Simulation summary

formula & space group & theory & result \\
\hline
monoclinic BiSb$_{2}$AsSeTe$_{5}$ & Cm & PET-MAD-S 1.6+D3(BJ) (machine-learned potential) & highest Γ-point phonon frequency of the simulation cell 191.2 cm^-1; energy of mixing ΔE$_{mix}$ (reference states: BiSb$_{3}$SeTe$_{5}$ and BiAs$_{3}$SeTe$_{5}$, both in space group Cm) 15.12 meV/atom \\
Pb8SnSiGe2 & I4/mmm & SevenNet-l3i5 (machine-learned potential) & highest Γ-point phonon frequency of the simulation cell 170.0 cm^-1; energy of mixing ΔE$_{mix}$ (reference states: Pb$_{4}$SiGe and Pb$_{4}$SnGe, both in space group P4/mmm) -5.747 meV/atom \\